r2SCAN+rVV10 run on Sr2BeSbAs [I4122] finished: formation energy = -1.0 eV/atom
DFT (r2SCAN) run on calcium cadmium oxide (Ca4CdO5) [I4/mmm] finished: formation energy = -2.8 eV/atom
DFT (r2SCAN) run on gallium aluminum oxide (Ga2Al4O9) [P-3c1] finished: formation energy = -2.9 eV/atom
DFT (r2SCAN) run on Sc2Hf3ZrC4N2 [Pmma] finished: formation energy = -1.4 eV/atom
DFT (r2SCAN) run on Mo5TcGe6Si6 [P2/c] finished: formation energy = -0.3 eV/atom
DFT (r2SCAN) run on KFe10GaGe2As2 [Pm] finished: formation energy = -0.1 eV/atom
r2SCAN+rVV10 run on scandium selenide (Sc2Se3) [Fddd] finished: formation energy = -2.0 eV/atom
DFT (r2SCAN) run on magnesium niobium oxide (Mg3Nb2O8) [Cmce] finished: formation energy = -3.0 eV/atom
HSE06+D3 run on Rb7AsS2 [Cmcm] finished: formation energy = -0.9 eV/atom
DFT (r2SCAN) run on Y4AgGe2Si3 [R-3m] finished: formation energy = -0.7 eV/atom
r2SCAN+rVV10 run on KCuTeO5 [P21/m] finished: formation energy = -1.2 eV/atom
DFT (r2SCAN) run on Mn-Pt compound Mn11Pt29 [R-3m] finished: formation energy = -0.5 eV/atom
DFT (r2SCAN) run on Ti5Si3B [P63/mcm] finished: formation energy = -0.8 eV/atom
DFT (r2SCAN) run on Nb-Cu-Al compound Nb2CuAl3 [R-3m] finished: formation energy = -0.5 eV/atom
DFT (r2SCAN) run on cobalt aluminum vanadium oxide (CoAl2VO6) [R3] finished: formation energy = -2.6 eV/atom
r2SCAN+rVV10 run on CsBa3(CN2)(N3)F4 [Cmme] finished: formation energy = -2.1 eV/atom
DFT (r2SCAN) run on 2H-CuFeO2 [P63/mmc] finished: formation energy = -1.2 eV/atom [experimental value: CuFeO2 (R-3m): formation enthalpy = -127.3 kcal/mol (single crystal, 298 K)]
r2SCAN+rVV10 run on copper tin arsenide (Cu4Sn3As) [P3m1] finished: formation energy = 0.0 eV/atom
r2SCAN+rVV10 run on copper mercury tin telluride (Cu2HgSnTe4) [P21/m], treated as non-magnetic finished: formation energy = -0.1 eV/atom
r2SCANh run on Ag8NbP7N16 [P-4] finished: formation energy = -0.2 eV/atom
r2SCAN+U run on BaPb2F6 [P-3m1] finished: formation energy = -3.1 eV/atom
r2SCAN+U+rVV10 run on Ni(NO3)2 [P-1] finished: formation energy = -0.6 eV/atom [experimental value: Ni(NO3)2 (phase not stated): formation enthalpy = -101.5 kcal/mol (298 K)]
r2SCAN+rVV10 run on BeZnSi2P4 [I-4] finished: formation energy = -0.4 eV/atom
DFT (r2SCAN) run on Co7Ge2Si16 [R-3m] finished: formation energy = -0.3 eV/atom